First-principles data

A Ga atom (bonded to 4 O; 2.29 Å from the defect) at an O vacancy (charge +2; the missing O was bonded to 2 In and 1 Ga; nearest metals In at 2.2 Å, Ga at 2.3 Å, In at 2.4 Å, In at 3.3 Å and Ga at 3.6 Å) in amorphous InGaZnO4 with a low mass density of 5.53 g cm⁻³ was studied in LAK on r2SCAN geometries (remark: such values missed their lab check; a learned potential made the glass), where its quadrupole coupling C_Q of ⁷¹Ga equals 24.0 MHz.